First-principles data

bare Mo(110) surface, surface Mo atom (bonded to 10 Mo, and to Cl and Al of the adsorbate; 0.1 Å above the adsorbate-free surface's top heavy atom; one of 2 alike) beside reacted AlCl3 (split into AlCl (on Mo) and 2 × Cl (on Mo)), surface coverage 0.89 nm⁻² by r2SCAN ΔSCF on r2SCAN+rVV10 geometries (remark: its lab check passed, but had no case like this; other products may be lower) => Mo 3d5/2 binding energy (referenced to the Fermi level, calibrated to one measured line) 227.68 eV, molybdenum 3d5/2 core-electron binding energy shift (ΔCEBE) from the same level in the substrate -0.22 eV, initial-state term of ΔE_B(Mo 3d5/2) relative to the substrate line -0.11 eV, screening component of the substrate-referenced molybdenum 3d5/2 binding-energy shift -0.11 eV